First-principles data

With r2SCAN+rVV10, at 300 K with vibrations, we obtain for ZrNb₃C₄ (R3̄m) a volume at 300 K with vibrations by r2SCAN of 11.71 Å³ per atom. Calculations on CuNiV₄O₁₂ (C2) with r2SCAN, at 300 K with vibrations yield a volume at 300 K with vibrations by r2SCAN of 13.03 Å³ per atom.